DFT results

At the r2SCAN+SOC level, substitutional yttrium on the lanthanum site in LaIrAl6 (P4/mmm, tetragonal) (1 out of 4) shows a density of states within about 0.4 eV of the Fermi energy of 0.308 states/eV per atom.
According to GGA-PBEsol, a neutral hydrogen interstitial in Mg2RhIn3 (Pmma, orthorhombic) (24 atoms per supercell) has a density of states within about 0.4 eV of the Fermi energy of 0.305 states/eV per atom.
At the LDA level, a neutral tungsten vacancy in Ta4WRu3 (I4/mmm, tetragonal) (32 atoms per supercell) shows a density of states within about 0.4 eV of the Fermi energy of 0.827 states/eV per atom.
At the GGA-PBEsol level, Sn substituting for Mg in Mg2WPd9 (P4/mmm) (1 in 8) shows a density of states within about 0.4 eV of the Fermi energy of 0.610 states/eV per atom.
At the GGA-PBEsol level, a neutral magnesium vacancy in MgLaSn (P63/mmc, hexagonal) (36 atoms per supercell) shows a density of states within about 0.4 eV of the Fermi energy of 0.460 states/eV per atom.
According to vdW-DF3-opt2, ZrTiTe4 (C2/m, monoclinic) has a density of states within about 0.4 eV of the Fermi energy of 0.448 states/eV per atom.
At the r2SCAN+rVV10 level, neutral antisite manganese on the rhodium sublattice in ZrMnRh2 (Fm-3m, cubic) (32 atoms per supercell) shows a density of states within about 0.4 eV of the Fermi energy of 0.471 states/eV per atom, a DOS spin polarization near EF of -9.97 %, a net spin magnetic moment per cell of 41.52 μB and a largest atomic spin magnetic moment of 4.178 μB.
According to r2SCAN+rVV10, NbW3Co3NiGe4 (Pm, monoclinic) has a density of states within about 0.4 eV of the Fermi energy of 0.632 states/eV per atom and a mixing enthalpy with respect to Pm NbW3Ni4Ge4 and Pm NbW3Co4Ge4 of 5.821 meV per atom.
According to HISS, substitutional europium on the strontium site (next to 4 Rh and 4 Si) in Sr2Rh2GeSi (P4mm, tetragonal) (1 out of 8) has a density of states within about 0.4 eV of the Fermi energy of 0.394 states/eV per atom, a DOS spin polarization near EF of -3.70 %, a net spin magnetic moment per cell of 7.357 μB and a largest atomic spin magnetic moment of 7.027 μB.
According to r2SCAN+D3(BJ)-ATM, HfCuZn (P31m, trigonal) has a density of states within about 0.4 eV of the Fermi energy of 0.555 states/eV per atom.
According to HSE06, a neutral iron vacancy (site 2 of 3) in MnFe5Co6 (Immm, orthorhombic) (24 atoms per supercell) has a density of states within about 0.4 eV of the Fermi energy of 0.222 states/eV per atom, a DOS spin polarization near EF of 4.87 %, a net spin magnetic moment per cell of 55.92 μB and a largest atomic spin magnetic moment of 3.700 μB.
At the r²SCAN level, a neutral zinc vacancy in PtZn3 (Pm-3m, cubic) (32 atoms per supercell) shows a density of states within about 0.4 eV of the Fermi energy of 0.295 states/eV per atom.